Relaxed structures from a DFT study of an O vacancy near the interface of orthorhombic Hf0.5Zr0.5O2(100) on amorphous Al2O3

They can include metastable forms and reference structures, such as a clean host or a free molecule. Learned potentials proposed many of the starting structures, and made any amorphous part.

A periodic cell (Al108Hf50O361Zr50, charge -1, net moment 1 μB), relaxed in HSE06:
569
Lattice="11.3553 11.343 0 -11.2586 11.343 0 0 0 24.4208" pbc="T T T"
O -7.687 8.167 0.115
O 3.617 8.178 0.117
O -3.753 8.647 0.097
O 7.538 8.679 0.101
O -6.838 10.796 0.105
O 4.485 10.779 0.091
O 6.254 12.944 0.102
O -5.077 12.951 0.104
O -4.147 15.313 0.058
O 7.161 15.313 0.067
O 1.384 3.401 0.172
O -2.669 6.094 0.181
O 1.429 14.736 0.171
O -6.557 15.842 0.237
O 4.746 15.832 0.229
O -2.628 17.454 0.172
O -1.238 10.074 0.392
O 10.075 10.076 0.388
O -0.167 6.467 0.512
O -9.506 10.998 0.53
O 1.809 10.995 0.513
O -2.301 13.526 0.48
O 9.007 13.527 0.476
O -0.125 17.801 0.514
Zr -4.934 11.134 1.006
Zr 6.411 11.119 0.954
Zr 4.15 6.386 1.057
Zr -9.351 12.994 1.143
Zr 1.955 12.984 1.139
Zr 4.191 17.728 1.06
Zr -2.433 4.245 1.162
Zr -0.206 8.318 1.235
Zr -2.397 15.596 1.151
Zr -0.153 19.659 1.223
Hf 1.084 5.078 1.421
Hf 1.122 16.408 1.422
Hf -3.75 7.206 1.508
Hf -8.047 9.728 1.473
Hf 3.247 9.738 1.462
Hf -5.722 14.384 1.482
Hf 5.588 14.393 1.469
Hf -3.695 18.57 1.51
Hf -1.403 11.961 1.553
Hf 9.915 11.965 1.557
O 3.823 13.174 1.804
O -7.512 13.197 1.861
O -3.162 10.967 1.974
O 8.158 10.969 1.962
O 1.593 19.909 2.05
O -0.65 4.051 2.083
O 1.536 8.624 2.075
O -0.615 15.385 2.071
O -5.376 6.166 2.229
O 5.934 6.222 2.242
O -1.855 7.921 2.417
O -6.191 10.164 2.446
O -1.798 19.277 2.424
O 0.417 1.158 2.497
O 2.792 5.683 2.511
O 5.088 10.231 2.46
O 0.454 12.485 2.485
O 2.842 16.977 2.52
O -3.955 14.763 2.555
O 7.355 14.759 2.566
O -7.449 7.981 2.736
O 3.859 8.026 2.737
O -5.254 12.583 2.717
O 6.101 12.569 2.708
O 1.64 3.435 2.788
O -2.936 5.667 2.805
O 1.665 14.741 2.79
O -2.891 17.02 2.795
O -0.758 10.292 2.873
O -0.69 21.66 2.873
O 0.38 6.429 3.091
O -4.196 8.527 3.116
O 7.114 8.572 3.1
O -8.658 10.843 3.131
O 2.647 10.961 3.112
O 0.428 17.742 3.102
O -1.875 13.124 3.204
O 9.449 13.135 3.207
O 4.927 15.294 3.221
O -6.376 15.353 3.203
Zr -2.516 9.645 3.71
Zr 8.823 9.668 3.717
Zr 4.395 11.987 3.724
Zr -0.121 2.889 3.783
Zr 2.12 7.432 3.782
Zr -7.043 12.077 3.824
Zr -0.124 14.232 3.777
Zr 2.154 18.782 3.787
Zr -4.719 5.136 3.867
Zr -4.668 16.484 3.862
Hf 3.101 4.074 4.14
Hf -1.414 6.362 4.08
Hf -5.988 8.68 4.077
Hf 5.343 8.661 4.082
Hf -10.472 10.946 4.108
Hf 0.801 10.893 4.097
Hf -3.727 13.165 4.063
Hf 7.614 13.193 4.078
Hf 3.116 15.431 4.111
Hf -1.371 17.709 4.079
O -3.556 11.107 4.639
O 7.738 11.124 4.63
O 3.239 13.371 4.632
O 1.005 20.218 4.647
O -1.261 4.336 4.678
O -5.848 6.621 4.704
O 5.474 6.645 4.712
O 0.959 8.864 4.655
O -1.241 15.685 4.666
O 2.414 5.838 5.126
O -2.076 8.098 5.09
O 4.702 10.4 5.112
O 0.204 12.625 5.119
O 2.466 17.172 5.122
O -2.038 19.442 5.088
O 0.089 1.297 5.17
O -6.617 10.39 5.15
O -4.331 14.867 5.155
O 6.99 14.885 5.184
O 1.374 3.539 5.404
O -3.194 5.824 5.385
O -7.745 8.121 5.379
O 3.564 8.139 5.38
O -0.913 10.367 5.45
O 10.377 10.367 5.445
O -5.412 12.603 5.405
O 5.862 12.647 5.376
O 1.367 14.891 5.412
O -3.16 17.167 5.385
O 4.366 4.365 5.84
O -0.166 6.576 5.814
O -4.668 8.855 5.796
O 6.639 8.874 5.804
O -9.185 11.099 5.831
O 2.103 11.099 5.828
O -2.406 13.375 5.816
O 8.872 13.375 5.839
O 4.4 15.647 5.839
O -0.119 17.923 5.807
Zr -2.549 4.078 6.413
Zr 4.231 6.393 6.405
Zr -0.29 8.628 6.404
Zr -4.794 10.884 6.395
Zr 6.517 10.907 6.387
Zr -9.297 13.119 6.376
Zr 2.002 13.131 6.402
Zr -2.525 15.41 6.408
Zr 4.281 17.708 6.398
Zr -0.242 19.978 6.394
Hf 0.98 5.144 6.723
Hf -3.538 7.419 6.71
Hf -8.027 9.692 6.744
Hf 3.264 9.707 6.741
Hf -1.282 11.959 6.719
Hf 10.032 11.963 6.729
Hf -5.821 14.197 6.689
Hf 5.547 14.223 6.743
Hf 1.011 16.489 6.722
Hf -3.493 18.765 6.711
O -0.716 3.99 7.304
O -5.224 6.266 7.257
O 6.077 6.291 7.265
O 1.539 8.606 7.309
O -2.986 10.834 7.327
O 8.312 10.832 7.324
O -7.482 13.035 7.294
O 3.831 13.073 7.306
O -0.684 15.34 7.305
O 1.587 19.934 7.298
O 2.737 5.687 7.71
O 0.501 12.46 7.725
O -4.022 14.754 7.729
O 2.781 17.011 7.705
O 0.456 1.109 7.753
O -1.778 7.956 7.763
O -6.246 10.194 7.818
O 5.054 10.216 7.793
O 7.311 14.765 7.76
O -1.731 19.295 7.759
O -2.851 5.673 7.992
O -7.404 7.953 8.003
O 3.899 7.974 8.01
O -0.659 10.204 8.042
O 6.193 12.505 8.042
O -2.815 17.011 7.988
O -0.611 21.544 8.036
O 1.613 3.412 8.063
O -5.127 12.491 8.055
O 1.657 14.737 8.056
O 0.39 6.306 8.448
O -4.129 8.518 8.454
O 7.177 8.526 8.455
O -8.608 10.802 8.505
O 2.696 10.827 8.498
O -1.854 13.128 8.476
O 9.458 13.131 8.484
O -6.367 15.32 8.477
O 4.955 15.333 8.49
O 0.434 17.641 8.451
Zr -0.183 2.863 9.046
Zr -4.673 5.161 9.01
Zr 2.129 7.386 9.01
Zr 4.444 11.928 9.046
Zr -0.15 14.21 9.041
Zr -4.641 16.488 8.992
Zr 2.173 18.729 9.002
Zr -2.456 9.712 9.082
Zr 8.852 9.712 9.077
Zr -6.866 11.918 9.054
Hf -10.476 10.822 9.293
Hf 0.831 10.815 9.295
Hf -1.376 17.733 9.345
Hf 3.106 4.006 9.368
Hf -1.414 6.392 9.351
Hf -5.914 8.577 9.406
Hf 5.396 8.572 9.406
Hf -3.658 13.192 9.4
Hf 7.663 13.197 9.417
Hf 3.153 15.351 9.362
O -5.918 6.537 9.834
O 5.382 6.533 9.831
O 0.952 8.816 9.93
O -8.051 13.313 9.946
O 3.261 13.317 9.947
O 0.998 20.155 9.924
O -1.217 4.371 10.002
O -3.577 11.174 9.985
O 7.73 11.175 9.982
O -1.173 15.714 10
O 2.459 5.736 10.245
O 2.511 17.08 10.238
O 0.201 1.193 10.315
O 0.259 12.538 10.294
O -4.214 14.932 10.327
O 7.088 14.937 10.344
O -1.994 8.117 10.419
O -1.95 19.459 10.414
O -3.229 5.887 10.548
O -6.552 10.333 10.522
O 4.756 10.334 10.509
O -3.187 17.227 10.542
O -0.987 10.436 10.636
O 10.318 10.432 10.632
O 1.319 3.479 10.728
O -7.769 8.063 10.667
O 3.538 8.062 10.671
O -5.511 12.692 10.727
O 5.798 12.693 10.72
O 1.366 14.826 10.719
O -4.511 8.901 11.008
O 6.792 8.899 11.01
O -0.172 6.619 11.178
O -9.183 10.928 11.198
O 2.125 10.93 11.197
O -2.356 13.37 11.161
O 8.947 13.371 11.168
O -6.883 15.581 11.235
O 4.42 15.584 11.232
O -0.128 17.961 11.174
Zr -9.379 12.902 11.532
Zr 1.928 12.906 11.525
Zr 4.108 6.279 11.639
Zr -2.63 15.5 11.643
Zr 4.155 17.623 11.637
Zr -0.19 20.099 11.643
Zr -2.675 4.161 11.651
Zr -0.239 8.759 11.65
Zr -4.781 10.863 11.701
Zr 6.526 10.862 11.698
Hf 0.805 5.058 11.887
Hf 0.849 16.402 11.883
Hf -3.426 7.418 11.962
Hf -3.378 18.756 11.958
Hf -7.91 9.54 12.118
Hf 3.397 9.542 12.117
Hf -1.247 11.961 12.17
Hf 10.067 11.959 12.17
Hf -5.937 14.069 12.23
Hf 5.375 14.075 12.223
O -5.4 6.847 12.343
O 5.906 6.846 12.342
O -0.85 4.132 12.658
O 2.356 5.933 12.734
O -2.861 10.688 12.716
O 8.446 10.687 12.71
O -0.805 15.475 12.654
O 2.401 17.277 12.729
O 1.51 8.541 12.794
O -7.848 13.324 12.774
O 3.46 13.328 12.766
O 1.557 19.883 12.792
O 0.392 1.648 12.933
O 0.436 12.993 12.923
O -4.16 14.722 12.958
O 7.148 14.726 12.963
O -2.989 5.709 13.099
O -1.625 8.089 13.129
O -0.183 10.358 13.113
O -2.943 17.049 13.095
O -1.577 19.431 13.125
O -0.135 21.7 13.11
O -6.097 9.788 13.194
O 5.21 9.791 13.189
O -5.157 12.25 13.217
O 6.151 12.252 13.211
O -7.489 7.706 13.437
O 3.819 7.708 13.438
O -3.912 8.257 13.832
O 7.395 8.255 13.83
O -1.875 1.98 13.904
Al -0.338 2.988 13.946
O 1.366 3.881 13.917
Al -5.675 7.809 13.892
Al 5.632 7.809 13.89
O -8.432 10.44 13.906
O 2.875 10.441 13.905
O -1.828 13.323 13.903
Al -0.292 14.332 13.941
O 1.413 15.223 13.913
Al 2.159 18.509 14.048
Al 2.112 7.167 14.05
Al -2.628 9.51 14.081
Al 8.678 9.509 14.075
O -6.852 15.145 14.149
O 4.455 15.147 14.145
Al 2.884 2.907 14.199
Al 1.204 9.917 14.196
Al 2.933 14.251 14.193
Al 1.251 21.258 14.194
Al -3.339 14.072 14.356
Al 7.97 14.072 14.358
O 0.312 6.38 14.474
O 0.36 17.723 14.472
Al -3.623 5.744 14.746
Al -1.129 7.361 14.74
Al -3.575 17.087 14.742
Al -1.081 18.703 14.735
O -5.375 6.083 14.795
O 5.931 6.083 14.793
Al -4.856 11.666 14.843
Al 6.451 11.667 14.837
Al -7.088 9.944 15.012
Al 4.218 9.945 15.01
Al 4.474 5.181 15.205
Al 4.522 16.523 15.205
O 1.587 8.43 15.293
O -3.525 10.546 15.27
O 7.781 10.546 15.264
O 1.635 19.771 15.292
O -3.208 4.141 15.413
Al 0.964 4.971 15.406
O 2.757 5.823 15.359
O -1.269 9.056 15.402
O -3.162 15.485 15.41
Al 1.013 16.313 15.404
O 2.804 17.164 15.357
O -1.22 20.399 15.397
O -6.029 8.523 15.498
O 5.279 8.525 15.495
O -4.249 13.147 15.491
O 7.058 13.147 15.489
O -0.501 3.874 15.591
O -10.529 10.973 15.639
O 0.778 10.975 15.641
O -8.924 13.447 15.56
O 2.385 13.446 15.555
O -0.453 15.218 15.587
O -2.387 6.606 15.734
O -2.338 17.948 15.731
O -6.238 11.317 15.812
O 5.069 11.319 15.808
O -8.06 9.929 16.534
O 3.247 9.931 16.532
Al -9.604 12.242 16.515
Al 1.704 12.245 16.513
Al -0.288 9.963 16.59
Al -0.241 21.305 16.587
Al -1.936 3.987 16.659
Al -1.889 15.332 16.655
O 4.443 4.903 16.958
Al -5.184 8.149 17.006
Al 6.123 8.15 17.003
Al 2.211 8.641 16.953
Al -3.093 10.303 16.965
Al 8.213 10.303 16.959
O 4.491 16.246 16.959
Al 2.259 19.982 16.952
O 1.164 5.236 17.227
Al -3.926 13.332 17.187
Al 7.38 13.332 17.184
O 1.212 16.578 17.226
O -2.225 2.325 17.28
O -3.448 8.629 17.335
O 7.859 8.629 17.331
O -2.176 13.67 17.276
O -4.657 6.461 17.436
O -1.49 10.902 17.444
O 9.816 10.899 17.44
O -4.608 17.806 17.433
Al 2.918 5.666 17.484
Al -6.965 10.998 17.499
Al 4.343 11.001 17.495
Al 2.965 17.007 17.485
Al -2.749 6.879 17.677
Al -2.701 18.223 17.674
O 0.466 1.377 17.759
O 3.087 7.385 17.779
O 0.717 9.169 17.814
O -3.952 11.64 17.76
O 7.354 11.64 17.755
O 0.517 12.724 17.757
O 3.134 18.726 17.78
O 0.764 20.51 17.812
O -5.957 9.419 17.94
O 5.35 9.422 17.934
O -8.474 11.971 17.857
O 2.834 11.975 17.856
O -4.808 14.576 17.872
O 6.497 14.575 17.871
Al -5.32 16.206 17.912
Al 5.986 16.205 17.914
O -2.312 5.08 17.989
O -2.266 16.423 17.987
Al -1.15 12.542 18.208
Al 10.155 12.537 18.213
O -0.979 7.155 18.264
O -0.932 18.496 18.264
Al 0.209 5.854 18.599
Al 0.257 17.196 18.599
O -6.201 11.653 19.002
O 5.107 11.654 19.001
Al -9.62 12.423 19.178
Al 1.686 12.422 19.178
O 3.101 5.344 19.305
Al 0.042 8.339 19.313
O 3.148 16.685 19.307
Al 0.09 19.681 19.311
O 1.21 7 19.49
Al -4.375 11.452 19.473
Al 6.933 11.454 19.468
O 1.257 18.341 19.491
Al -6.31 9.215 19.625
Al 4.996 9.217 19.619
O 1.667 2.838 19.749
O -3.324 6.803 19.728
O -5.401 16.281 19.678
O 5.906 16.279 19.68
O -3.277 18.148 19.725
O -1.124 2.107 19.774
O -0.459 4.73 19.778
Al 3.052 7.244 19.767
O -8.087 9.198 19.848
O 3.22 9.199 19.844
O -1.08 13.446 19.773
O 1.713 14.179 19.753
O -0.413 16.07 19.775
Al 3.099 18.586 19.77
O -6.316 7.476 19.874
O 4.991 7.478 19.87
Al -2.269 5.138 19.965
O -10.783 11.184 19.988
O 0.521 11.183 19.987
O -2.506 11.51 20.04
O 8.809 11.513 20.029
Al -2.222 16.481 19.962
O -1.476 8.902 20.146
O -1.428 20.247 20.144
O -3.193 3.7 20.317
Al 3.04 3.88 20.25
Al 6.307 6.458 20.348
O -6.82 14.18 20.342
O 4.487 14.18 20.347
O -3.145 15.044 20.319
Al 3.087 15.222 20.254
Al 0.073 3.194 20.413
Al -4.999 6.457 20.351
O -4.912 10.031 20.374
O 6.401 10.027 20.364
Al 4.483 12.423 20.448
O -4.465 12.981 20.362
O 6.846 12.979 20.362
Al 0.117 14.534 20.413
O -8.501 11.883 20.51
O 2.805 11.881 20.507
Al -6.822 12.424 20.45
Al -4.993 14.727 20.494
Al 6.317 14.726 20.497
Al -2.676 13.314 20.643
Al 8.635 13.316 20.64
Al -1.071 10.593 20.671
Al 10.241 10.594 20.669
Al -9.253 10.238 20.755
Al 2.053 10.236 20.753
O 0.824 8.938 20.978
O 0.872 20.282 20.975
Al -2.399 7.697 21.159
Al -2.352 19.041 21.152
O -1.988 5.989 21.574
O -1.937 17.337 21.57
O 3.036 7.173 21.807
O 3.081 18.515 21.811
O 2.495 4.296 21.938
O 2.541 15.638 21.941
O -3.571 8.712 22.035
O 7.74 8.714 22.036
O -6.271 11.649 21.976
O 5.037 11.644 21.97
O 0.205 2.756 22.123
O -4.889 6.256 22.087
Al -5 10.307 22.132
Al 6.309 10.303 22.118
O 0.245 14.098 22.123
O -4.84 17.601 22.083
O -5.032 14.868 22.3
O 6.287 14.866 22.304
O 0.465 6.361 22.447
Al 0.264 8.118 22.418
O -8.525 10.096 22.423
O 2.783 10.093 22.42
O -1.022 10.565 22.421
O 10.288 10.568 22.42
O -2.537 13.407 22.408
O 8.781 13.409 22.405
O 0.513 17.703 22.449
Al 0.315 19.461 22.414
Al 2.123 5.906 22.649
O -6.014 8.893 22.568
O 5.296 8.891 22.56
Al 2.17 17.248 22.655
Al -7.716 8.552 22.813
Al 3.594 8.551 22.81
Al 1.777 2.984 22.924
O -1.447 7.985 22.898
Al 1.82 14.322 22.922
O -1.396 19.332 22.898
Al -4.714 7.781 23.119
Al 6.596 7.782 23.116
Al -7.631 11.488 23.117
Al 3.677 11.483 23.113
Al -1.247 5.999 23.305
Al -1.201 17.344 23.301
Al -1.13 2.47 23.424
Al -2.48 9.58 23.422
Al 8.841 9.585 23.413
O -3.898 10.859 23.42
O 7.418 10.869 23.398
O 2.765 12.944 23.388
O -8.538 12.951 23.398
Al -3.972 13.838 23.418
Al -1.091 13.812 23.426
Al 7.355 13.845 23.421
Al -5.204 16.33 23.421
Al 6.104 16.328 23.423
O -1.268 4.222 23.787
O 0.802 8.944 23.84
Al 0.228 10.679 23.83
O -1.228 15.567 23.782
O 0.856 20.287 23.833
Al 0.287 22.026 23.835
O -0.181 1.1 24.242
O -0.135 12.439 24.238
O -5.387 6.683 24.34
O 5.928 6.687 24.337
O 2.428 5.831 24.371
O 2.469 17.168 24.379
